DFT results

Compound & Case & Functional & Remark & Result \\
\hline
aqueous cleavage of the Si-B bond of SiH2(OH)-BH3⁻ (a cluster model of boron-doped silicon) by water (helped by H3PO4) & 3 further explicit waters, etchant at 1 mol/L, direct path with no adduct & ωB97M-V/SMD//B3LYP-D4 & this method missed its lab check & reactant complex (RC) electronic energy relative to infinitely separated reactants -42.0 kJ mol⁻¹; electronic energy of transition state 1 (H transfer) vs. separated reactants 21.9 kJ mol⁻¹; intermediate (bond intact) ΔEel vs. infinitely separated reactants -49.4 kJ mol⁻¹; electronic energy of the second transition state relative to the separated reactants (Si-O forms and Si-B breaks) -38.2 kJ/mol; product complex (PC) electronic energy relative to infinitely separated reactants -125.6 kJ mol⁻¹ \\
neutral Zr–O bond hydrolysis in Zr(OH)₃–OZr(OH)₃ (ZrO₂ cluster model) in water & no further explicit waters, etchant at 1 mol/L, hydrolysis & ωB97M-V/SMD//B3LYP-D4 & this method missed its lab check; includes the metal's uptake of water; the metal may hold too few waters; forms with a further bridge, which can be much lower, were left out & reactant complex (RC) electronic energy relative to infinitely separated reactants -49.5 kJ mol⁻¹; ZPE-uncorrected electronic energy of the Zr–O scission saddle point relative to the separated-reactant limit 3.2 kJ mol⁻¹; product complex (PC) electronic energy relative to infinitely separated reactants -1.5 kJ mol⁻¹ \\
H₃PO₄-assisted hydrolysis of the Si–Si bond in the silicon cluster model SiHF₂-SiH₃ in aqueous solution & 3 further explicit waters, etchant at 1 mol/L, associative path & ωB97M-V/SMD//B3LYP-D4 & this method missed its lab check & reactant complex (RC) electronic energy relative to infinitely separated reactants -39.5 kJ mol⁻¹; electronic energy of the first saddle point (Si–O bond making with H transfer) relative to the separated-reactant asymptote -5.1 kJ mol⁻¹; adduct-intermediate electronic energy measured from the reactants at infinite separation -24.2 kJ mol⁻¹; ΔE_TS2 vs. isolated reactants, Si-Si scission + H transfer 41.5 kJ mol⁻¹; product complex (PC) electronic energy relative to infinitely separated reactants -142.8 kJ mol⁻¹ \\
aqueous-phase scission of the Si-O linkage by H₃PO₄ with H₃O⁺ in the Si(CH₃)₃-OSiH₃ cluster representing a low-κ organosilicate dielectric & 3 further explicit waters, etchant at 1 mol/L, its parts already together, direct path with no adduct & ωB97M-V/SMD//B3LYP-D4 & this method missed its lab check & reactant complex (RC) electronic energy relative to infinitely separated reactants -35.1 kJ mol⁻¹; electronic energy of the transition state relative to the separated reactants (Si-O forms, Si-O breaks and 2 H transfers) 23.5 kJ/mol \\